Task: estimate the r2SCAN, with independent particles result for HfGe (Cmcm) (gap: HSE06, wavelength: 450, period: 100, width: 30, height: 150).
Answer: film n at 450 nm 2.91 and film extinction coefficient at 450 nm 2.59